Task: estimate the r2SCAN result for a Zn atom (bonded to 5 O; 2.53 Å from the defect) at interstitial H (charge -1; as a hydroxyl; nearest metals Zn at 2.5 Å, Ga at 2.8 Å, In at 2.9 Å, Zn at 3.0 Å and Ga at 3.1 Å) in InGaZnO₄ (amorphous, quench rate = 270 K/ps) (remark: not checked against measurements; a learned potential made the glass; metals trap two of the electrons, and in HSE06 such forms are almost never as stable as charge +1; includes a lasting rearrangement of the glass; without the cell's charged background, about 0.2 eV higher per unit of positive charge; with the core hole its sign may differ).
Answer: initial-state chemical shift of the Zn 1s binding energy from its mean in the defect-free film -0.38 eV and initial-state chemical shift of the Zn 1s XPS binding energy from the same atom's defect-free value -0.07 eV